Calculated properties

| compound | case | functional | remark | average segregation energy per solute atom (reference: most stable site in bulk Mo, negative if bound) [eV] |
|---|---|---|---|---|
| solute oxygen at the asymmetric Σ75 (3 $\bar{4}$ 0)/(2 $\bar{1}$1 10) interface between two body-centred cubic molybdenum grains misoriented by 52.2° | lowest-lying configuration found, 2.69 solute atoms nm⁻² | DFT (PBEsol) | not checked against measurements; the solute changed the boundary's structure | -2.68 |